Computed values

Calculations on intermetallic FeCoGa (I4mm, tetragonal) with DFT-PBEsol yield a volume of 11.5 Å³ per atom.